Computed values

When monoclinic MgLi$_2$SiS$_2$Te$_2$ [C2, No. 5] is calculated with PBEsol, the density ρ is 3.302 g/cc, the average distance from each atom to its closest neighbor is 2.347 Å, the lattice parameter a is 12.79 Å, the unit-cell parameter b is 5.821 Å, the lattice parameter c is 5.684 Å and the β angle of the conventional unit cell is 113.6 degrees.
When rhombohedral InLiO$_2$ [R-3m, No. 166] is calculated with PBEsol, the density ρ is 4.728 g/cc, the average distance from each atom to its closest neighbor is 1.881 Å, the lattice parameter a is 3.287 Å, the lattice parameter c is 17.31 Å and the average Li-site bond length (2 nearest neighbors) is 1.774 Å.
When tetragonal Pb$_2$NiGd [P4/nmm, No. 129] is calculated with PBEsol, the density ρ is 11.42 g/cc, the average distance from each atom to its closest neighbor is 2.877 Å, the lattice parameter a is 4.474 Å, the lattice parameter c is 9.160 Å and the average distance from the Pb site to the atoms in its nearest-neighbour shell is 3.105 Å.
We ran r²SCAN on cubic TaSn$_2$AlO$_6$ [Fm-3m, No. 225] and found that its density ρ is 7.555 g/cc, its average distance from each atom to its closest neighbor is 2.091 Å, its lattice parameter a is 7.808 Å and its average Al-site bond length (6 nearest neighbors) is 1.915 Å.
We ran r²SCAN on monoclinic Ga$_3$Ag$_5$ [C2/m, No. 12] and found that its density ρ is 9.181 g/cc, its average distance from each atom to its closest neighbor is 2.827 Å, its lattice parameter a is 12.55 Å, its unit-cell parameter b is 2.889 Å, its lattice parameter c is 9.486 Å and its β angle of the conventional unit cell is 128.1 degrees.
When hexagonal AlIrLa [P-62m, No. 189] is calculated with PBEsol, the density ρ is 9.757 g/cc, the average distance from each atom to its closest neighbor is 2.789 Å, the lattice parameter a is 7.026 Å, the lattice parameter c is 4.277 Å and the average La-site bond length (15 nearest neighbors) is 3.293 Å.
When RuNi6Pd2 [Immm] is calculated with r²SCAN, the density ρ is 10.14 g/cc, the average distance from each atom to its closest neighbor is 2.528 Å, the lattice parameter a is 3.576 Å, the unit-cell parameter b is 7.730 Å, the lattice parameter c is 7.887 Å and the average Ni-site bond length (12 nearest neighbors) is 2.577 Å.
When tetragonal ZnFe$_2$Mn [P4/mmm, No. 123] is calculated with PBEsol, the density ρ is 8.714 g/cc, the average distance from each atom to its closest neighbor is 2.430 Å, the lattice parameter a is 3.969 Å, the lattice parameter c is 5.613 Å and the average Zn-site bond length (8 nearest neighbors) is 2.431 Å.
When tetragonal AgPd$_3$Nb$_2$ [P4mm, No. 99] is calculated with r²SCAN, the density ρ is 10.44 g/cc, the average distance from each atom to its closest neighbor is 2.753 Å, the lattice parameter a is 3.379 Å, the lattice parameter c is 8.538 Å and the average Nb-site bond length (10 nearest neighbors) is 2.793 Å.
We ran r²SCAN on orthorhombic AlMn$_2$WB$_4$ [Pmmm, No. 47] and found that its density ρ is 8.154 g/cc, its average distance from each atom to its closest neighbor is 1.977 Å, its lattice parameter a is 2.981 Å, its unit-cell parameter b is 3.056 Å, its lattice parameter c is 8.136 Å and its average W-site bond length (12 nearest neighbors) is 2.360 Å.
We ran PBEsol on Co2Mn3 [C2/m] (remark: not the ground state; doubtful) and found that its density ρ is 9.198 g/cc, its average distance from each atom to its closest neighbor is 2.420 Å, its lattice parameter a is 7.660 Å, its unit-cell parameter b is 3.450 Å, its lattice parameter c is 5.419 Å and its β angle of the conventional unit cell is 134.6 degrees.
When cubic GaRh [P2$_1$3, No. 198] ((001) plane strained biaxially by +2%) is calculated with r²SCAN, the density ρ is 9.998 g/cc, the average distance from each atom to its closest neighbor is 2.510 Å, the min. Ga–1NN distance is 2.510 Å, the longest Ga–X distance (X = first-shell neighbor) is 3.044 Å and the (001) out-of-plane strain is -1.862 %.